{"compound": "tetragonal RuCo2AlC", "space_group": "P4/mmm", "method": "DFT-PBEsol", "lowest Γ-point phonon frequency excluding acoustic modes (imaginary reported as negative) [cm⁻¹]": 155.2}
{"compound": "hexagonal CaFe5", "space_group": "P6/mmm", "method": "PBEsol+SOC", "net spin moment [μB/atom]": 1.92}
{"compound": "CO2", "space_group": "Pbcn", "method": "r2SCAN-L", "calculated bandgap [eV]": 6.84}
{"compound": "monoclinic Ca3Ag4In2", "space_group": "C2/m", "system": "-1.2% [100] uniaxial strain", "method": "DFT (r2SCAN)", "electronic DOS in a window of about ±0.2 eV centered on the Fermi energy [states/eV per atom]": 0.511, "E_strain [meV per atom]": 0.447, "longitudinal stress in uniaxial tension (+) or compression (−) [GPa]": -0.492}